Calculated properties

A surface Ni atom (bonded to 9 Ni, and to Cl of the adsorbate; level with the adsorbate-free surface's top heavy atom; one of 7 alike) beside the adsorbed product of the step MoCl5 → MoCl4* + Cl* on pristine Ni(111) (adsorbate coverage of 1.20 per nm²) was studied in RPBE ΔSCF on r²SCAN+rVV10 geometries (remark: its lab check passed, but had no case like this; the product may have lower forms; about the mean of a spin-split line), where its core-level Ni 2p3/2 binding-energy shift (relative to the substrate's own line) equals -0.44 eV.
Within PBEsol ΔSCF on r²SCAN+rVV10 geometries, a surface Ni atom (bonded to 4 Si, and to Cl of the adsorbate; 0.1 Å above the adsorbate-free surface's top heavy atom) beside intact adsorbed WCl5 on bare NiSi(010), in the setting Pnma, whose b is the shortest axis (coverage 0.89 per nm²) (remark: its lab check passed, but had no case like this; the thin slab distorts; the surface is metastable, as it has a lower form; at best metastable, as a reacted form is lower) is found to have a core-level Ni 2p3/2 binding-energy shift (relative to the substrate's own line) of -0.86 eV.